1. Ti2CoCu (space group P4/mmm), on the lattice of Ti2CoAu: DFT (r2SCAN) (remark: doubtful) mean distance to the nearest neighbour 2.684 Å, mean distance from the Cu site to its 12 nearest neighbours 2.841 Å
2. Hg2Pb3S6Sn (space group P3m1): DFT (LDA) (remark: doubtful: the gap is so narrow that the bands may be crossed or inverted) calculated smallest direct gap 0.318 eV
3. zinc gallate spinel: hybrid DFT (HSE06) calculated smallest direct gap 4.550 eV, hole mass (harmonic mean over directions) 1.488 m_e
4. Br8C10N2 (space group P21/c): r²SCAN+rVV10+SOC hole mass (harmonic mean over directions) 3.117 m_e